HSE06 on r²SCAN geometries run on amorphous indium-gallium oxide (1:1 In:Ga), O atom (bonded to 1 In and 2 Ga; 3.98 Å from the defect) at interstitial H (charge +1; as a hydroxyl; nearest metals Ga at 2.4 Å, In at 2.6 Å, In at 2.6 Å, In at 2.9 Å and In at 3.2 Å) (remark: such values missed their lab check; a learned potential made the glass) finished: C_Q (e²qQ/h) of ¹⁷O = 6.20 MHz
LDA on rescaled PBEsol geometries run on NiAl (Pm-3m, no. 221), surface step running in the [010] direction on the (100) facet with aluminum termination, unreconstructed, one layer high, from the vicinal (501) surface with terraces 14.3 Å wide, second lowest-energy edge termination in PBEsol at midway chemical potentials, whose least coordinated atom is Al with 6 neighbours, with 0.5 more Al atoms per period than the crystal and its terraces would have (remark: the same calculation in r2SCAN+rVV10 missed its lab check; may include a rearrangement that the flat terrace's cell can't make) finished: step formation energy per period at chemical potentials midway between the elemental limits = 544 meV, E_step per unit length (μ midway between the pure-element limits) = 191.6 meV/Å, E_step per period (Ni-rich, μ_Ni = μ of pure Ni) = 898 meV, E_step per period (Al-rich, μ_Al = μ of pure Al) = 189 meV
transition-state theory on RPBE//r²SCAN+rVV10 run on MgO(100) (clean surface), etch step CH3Cl(g) → CH3 (on 1 O) + Cl (on 1 Mg) (CH3Cl breaking its C-Cl bond), 1.41 nm² cell (remark: not checked against measurements) finished: log base 10 of the number of barrier crossings per second per open site from the gas at 25 °C and 1 Torr = -28.1, log base 10 of the number of barrier crossings per second per open site from the gas at 250 °C and 1 Torr = -14.9, log base 10 of the number of barrier crossings per second per open site from the gas at 600 °C and 1 Torr = -7.6
r²SCAN+rVV10 run on bare Pt(111) following iodine adsorption, 5.0 × 10¹⁴ cm⁻² I added, 0.80 nm² cell (remark: r2SCAN+rVV10's magnetism here may be an artefact; this method missed its lab check on level shifts) finished: E_vac − EF = 4.45 eV, work function change relative to the unmodified surface = -1.34 eV
RPBE ΔSCF on r²SCAN+rVV10 geometries run on gaseous zirconium tetrafluoride (ZrF4), Zr atom (bonded to 4 F), isolated molecule (remark: its lab check passed, but lacked some of these elements; less sure for a transition metal in a compound) finished: Zr 3d5/2 BE shift from Zr with 4 bonded Cl neighbors in ZrCl4 vapor = 1.28 eV
r²SCAN+rVV10 run on wurtzite AlN doped with 33.3% Y on the cation sites, (0001) film at +2% biaxial strain, one quasi-random Al32Y16N48 cell (remark: this method missed its lab check) finished: k_t² = 17.2 %
rev-vdW-DF2//r²SCAN+rVV10 run on Si(111), with one H on each top Si atom, after replacing 5.2 H per nm² by F, removal of one surface atom as SiF2(g), 1.15 nm² cell (remark: not checked against measurements; an upper bound) finished: energy cost of removal at the easiest site found, with any ligands abstracted from the surface = 4.55 eV
HSE06 on r²SCAN geometries run on amorphous indium-gallium oxide (1:2 In:Ga), In atom (neighbours O at 2.07, 2.14, 2.18, 2.20, 2.32 and 2.52 Å; nearest metal Ga at 3.00 Å; 4.19 Å from the defect) at an O vacancy (charge +1; the missing O was bonded to 1 In and 3 Ga; nearest metals In at 2.0 Å, Ga at 2.1 Å, Ga at 2.2 Å, Ga at 2.4 Å and Ga at 3.1 Å) (remark: a learned potential made the glass; this form is never the stable one in HSE06) finished: s contribution to the local spin moment in the PAW sphere = 0.003 electrons, p component of the local spin magnetization in the PAW sphere = 0.002 electrons, l = 2 spin population in the atom's PAW augmentation sphere = 0.001 electrons
r²SCAN+rVV10//rev-vdW-DF2 run on the reaction Ir(acac)(CO)2* + O* → Ir(CH3C(O)CC(CH3)O)(CO)2* + OH* on Ir(111) precovered with 7.4 O per nm², 1.61 nm² cell, acac: acetylacetonate (remark: the same calculation in rev-vdW-DF2 missed its lab check on clean surfaces' barriers; the clean surface's cell may differ in width) finished: transition-state destabilisation relative to the clean surface, both energies referenced to the gas (positive = less stable) = 2.26 eV
RPBE//rev-vdW-DF2 run on CH3CNHCH3(ads) → CH3CNHCH2(ads) + H(ads) on the Rh(111) surface (remark: not checked against measurements) finished: reaction energy with each species adsorbed separately = 0.20 eV
r²SCAN with semicore states run on low-density amorphous InGaZnO4 (5.24 g/cm³), Ga atom (bonded to 4 O at 1.80 to 1.88 Å), defect-free, quenched sample 8 (remark: such values missed their lab check; a learned potential made the glass; the sign means little, as η is near 1) finished: ⁷¹Ga quadrupole coupling C_Q (eQV_zz/h) = 18.4 MHz
optB88-vdW//rev-vdW-DF2 run on reaction Mo(cyclo[CCHCHCHCH])(Cp)* → Mo(Cp)* + cyclo[CCHCHCHCH]* on Si-terminated tetragonal MoSi2(112) (remark: this method puts whole depositions too far uphill) finished: reaction energy with each species adsorbed separately = -0.96 eV